single water molecule incorporated molecularly or as two hydroxyl groups in amorphous InGaZnO4 with a low density of 4.75 g cm⁻³, at a site beside a void where it rests at charge 0 as two hydroxyls, with O bonded to Zn at 2.08 Å, In at 2.22 Å, Zn at 2.23 Å, and O bonded to Zn at 2.01 Å, In at 2.36 Å, In at 2.37 Å by HSE06 (remark: a learned potential made the glass; not checked against measurements, and a related check on crystals missed; one site in one model) => total energy of the two-hydroxyl configuration minus that of the molecular configuration -0.47 eV